Computed values

formula & system & method & remark & −E_ads, relative to the free atom (positive for stable adsorption) [eV] \\
\hline
single iridium atom on the TiN(111) surface capped by a full NH monolayer at the lattice sites of the next nitrogen layer & no reaction with the surface & RPBE & the same calculation in r2SCAN+rVV10 missed its lab check; rests on an intact structure that is metastable against reacting with the surface; an idealized termination & 2.36 \\
individual ruthenium atom on a bare (0001)-oriented alpha-Al2O3 substrate & no reaction with the surface & rev-vdW-DF2 & the same calculation in r2SCAN+rVV10 missed its lab check & 2.04 \\